Computed values

DD-r2SCAN predicts that a Sn dopant on a La site in hexagonal La2O3 [P-3m1] (net spin 0 μB at charge +1 and 1 μB at charge 0, in a metastable form at charge +1) (remark: one charge is never the lowest (negative U); the host also self-traps holes; such values missed their lab check) has an emission width at 0 K (hole capture at charge 0) of 0.49 eV.
DFT-HSE06 predicts that As-site Ga near the Al2O3/GaAs(001) interface with arsenic-terminated GaAs (6.5 Å into the GaAs from interface 2, the lower As-terminated (001) face of GaAs against Al2O3, at a site bonded to 4 Ga) (remark: one site in one model; not converged with the cell's size; this method missed its lab check) has a vertical level above valence band of GaAs (charge 0 to -1) of 0.81 eV, a relaxation energy after the vertical transition (charge 0 to -1) of 0.35 eV, a vertical level above valence band of GaAs (charge -1 to 0) of 0.24 eV, a relaxation energy after the vertical transition (charge -1 to 0) of 0.22 eV and a mass-weighted displacement ΔQ between the charge states (0/-1) of 3.3 amu^½ Å.
HSE06 on r2SCAN geometries gives 3C-SiC (space group F-43m) doped with 1.5×10²¹ cm⁻³ V occupying 3.12% of the Si sites (periodic array of neutral dopants, at the undoped r2SCAN lattice, site symmetry -42m, no spin-orbit coupling) (remark: not checked against measurements; another form is close in energy, and other methods may prefer it; other states lie between the host-like edges) a calculated change in the band gap on doping (between the host-like band edges) of 0.105 eV and a calculated gap between the doped cell's filled and empty bands (at the sampled k-points) of 1.757 eV.
HSE06 ΔSCF on r2SCAN geometries predicts that a complex of a Sc dopant on a Zr site and a Ti dopant on a Zr site in baddeleyite (ZrO2) (charge -1, atom: O with 1 Ti at 1.83 Å, 1 Sc at 2.16 Å and 1 Zr at 2.19 Å, 1.8 Å from the defect) (remark: such values missed their lab check) has a core-level O 1s binding-energy shift (relative to the same site in the perfect crystal) of -0.14 eV and a core-level O 1s binding-energy shift (relative to the mean over O's sites in the perfect crystal) of -0.39 eV.
DFT-r2SCAN predicts that C11b MoSi2 with Ti substituted on Si sites at the (103)[010] symmetric tilt grain boundary (one solute atom per 0.99 nm²) (remark: not checked against measurements) has a segregation energy from a substitutional site in bulk MoSi2 (negative if bound) (most stable site) of -1.50 eV.
harmonic transition-state theory on optB88-vdW//rev-vdW-DF2 gives the reaction Ir(C2H4)2(Cp)* + O* → Ir(cyclo[CCHCHCHCH])(C2H4)2* + OH* on Ir(211) (remark: the same calculation in rev-vdW-DF2 missed its lab check on barriers; an adsorbate's ring lies on the surface, and has nearly left its metal; the barrier may be too low, as DFT didn't follow the whole path; the barrier may be far too high, as the path may not begin at the reactant's lowest pose) a log10 of the forward rate constant in s⁻¹ (200 °C, per site at unit coverages) of -7.6, a log10 of the forward rate constant in s⁻¹ (300 °C, per site at unit coverages) of -4.0, a log10 of the forward rate constant in s⁻¹ (400 °C, per site at unit coverages) of -1.5 and a log10 of the backward rate constant in s⁻¹ (300 °C, per site at unit coverages) of -7.4.
rev-vdW-DF2//r2SCAN+rVV10 predicts that the reaction AsH3(g) + CH3* → AsH2* + CH4(g) (exchange with a surface group; the molecule's H atom bonds to the surface group's C atom, and the rest of the molecule stays on the surface) at a surface Ga atom on mixed-dimer (2×4) reconstruction of otherwise bare GaP(001) (a neighbouring P bears H, 2.36 nm² cell) (remark: not checked against measurements; the barrier may be largely the molecule's release from another site) has an activation barrier (from the adsorbed state) of 1.62 eV, a transition-state energy (relative to the separated reactants) of 1.17 eV and a reverse barrier (from the adsorbed products) of 1.86 eV.
DFT-r2SCAN predicts that an In atom (neighbours O at 2.09, 2.17, 2.19, 2.21, 2.25 and 2.30 Å; nearest metal In at 3.12 Å; 2.39 Å from the defect) at interstitial H (charge +1; as a hydroxyl; nearest metals In at 2.4 Å, In at 2.6 Å, In at 2.7 Å, In at 2.8 Å and In at 3.1 Å) in a-InGaZnO (In:Ga:Zn = 10:1:1) (remark: such values missed their lab check, which had only other elements; a learned potential made the glass) has a quadrupole coupling C_Q of ¹¹⁵In of 118 MHz and a field-gradient asymmetry η of 0.23.
ωB97M-V/C-PCM//B3LYP-D4 gives the wet-etch step in which H3PO4 and H3O⁺ in water jointly break the Si-N bond of the SiCN cluster model Si(CH3)3-NHSiH3 (3 further explicit waters, etchant at 1 mol/L, its parts already together, direct path with no adduct) (remark: this method missed its lab check) a Gibbs energy of the reactant complex relative to the separated reactants (25 °C) of -3.1 kJ/mol, a Gibbs energy of the transition state relative to the separated reactants (Si-O forms, Si-N breaks and H transfer, 25 °C) of 25.8 kJ/mol and a Gibbs energy of the product complex relative to the separated reactants (25 °C) of -59.5 kJ/mol.
rev-vdW-DF2 gives the band of the O-H stretch of weakly hydrogen-bonded OH bonded to Si (one mode per cell) at the reacting site after the step O-H* + SiH3(NiPr2) → O-SiH3* + HNiPr2 on amorphous SiO2 with 4.1 OH per nm² (1.5 nm² cell) (remark: one small patch, and a learned potential made the glass; the product may have lower forms) a mean length of the stretching bonds of 0.976 Å.
optB88-vdW//rev-vdW-DF2 predicts that conversion of adsorbed cyclo[C(CH)CHCHCHCH] to adsorbed CHCHCHCHCCH on HfN(100) terminated by both Hf and N (remark: not checked against measurements) has a reaction energy (each species adsorbed separately) of 0.68 eV.
RPBE//r2SCAN+rVV10 predicts that the etch step (*Br)(*O)2ZnBr → the surface without it + ZnBr2(g) (ZnBr2 leaving; once the site has reacted with 2 HBr) on amorphous InGaZnO4 (bare surface) (at the Zn that starts bonded to O at 1.92, O at 2.03, Br at 2.33 and Br at 2.63 Å, whose 1.92 Å bond breaks, whose 2.03 Å bond breaks, 1.16 nm² cell) (remark: not checked against measurements; it's only for a move to another site; one patch of a glass that a learned potential made; other bonds change too) has a reaction energy (to the adsorbed products, before desorption) of -0.11 eV.
transition-state theory on r2SCAN+rVV10 predicts that the etch step (*C)3CH + HF(g) → (*C)2CHF + *CH (HF breaking the C-C back bond) on 1 ML H on diamond(111), i.e. one H atom per top-layer C atom (0.88 nm² cell) (remark: this method missed its lab check on barriers) has a log10 of the rate of crossing the barrier in s⁻¹ (from the gas at 1 Torr, per free site, 25 °C) of -89.3, a log10 of the rate of crossing the barrier in s⁻¹ (from the gas at 1 Torr, per free site, 250 °C) of -49.8, a log10 of the rate of crossing the barrier in s⁻¹ (from the gas at 1 Torr, per free site, 600 °C) of -28.7 and a log10 of the rate constant of crossing the barrier in s⁻¹ (from the adsorbed state, 25 °C) of -83.5.
PBEsol on HSE06 geometries gives W on Hf's site in HfO2 [Pca21] (charge -1, spin 3/2, about C1 symmetry, nucleus: W with 6 O at 2.07 to 2.23 Å, part of the defect and with the most spin) (remark: the electron may be partly the host's own) a net spin on the atom (in its Voronoi cell) of 2.041 electrons.
HSE06 on r2SCAN+rVV10 geometries predicts that polar Pca2₁ Hf0.5Zr0.5O2 with cation-site fractions of 6.25% Sr and 12.5% Nb (stress-free, one quasi-random Hf13Zr13Nb4Sr2O64 cell, uniform polarization reversal with the polar and spacer layers swapping roles) (remark: another path to the same state is lower) has a calculated band gap (at the transition state) of 4.73 eV.
rev-vdW-DF2 gives the band of the in-plane vibration of H bonded to three Mo (the lower in wavenumber of 2 such; one mode per cell) at the reacting site after the step N2H4 → NHNH2* + H* (N2H4 dissociates at a bond to H) on Mo(110), with half a layer of O in threefold hollows (2×1) (1.1 nm² cell) (remark: not checked against measurements; the product may have lower forms) an infrared intensity (per cell, field normal to the surface) of 0.7 km/mol.